Calculated properties

PBEsol on HSE06 geometries run on monoclinic ZrO2 (P21/c), C on O's site next to Mg on Zr's site, charge 0, spin 1, on the O site with 3 Zr at a mean 2.09 Å, about C1 symmetry, nucleus: Zr with 6 O at 2.11 to 2.20 Å and 1 C at 2.36 Å, 2.36 Å from the atom with the most spin finished: ⁹¹Zr quadrupole coupling constant CQ = -42.4 MHz, Voronoi spin population of the atom = 0.105 electrons
DD-PBE0 on HSE06 geometries run on ordered Hf₀.₅Zr₀.₅O₂ (Pc), N–Ga complex (N(O)–Ga(Hf)), polar orthorhombic phase, Hf and Zr in alternate (001) planes, charge +1, spin 1/2, on the O site with 2 Hf and 1 Zr at a mean 2.11 Å, about C1 symmetry, nucleus: Zr with 7 O at 2.04 to 2.31 Å, 3.08 Å from the atom with the most spin finished: ⁹¹Zr quadrupole coupling constant CQ = -42.6 MHz, Voronoi spin population of the atom = 0.010 electrons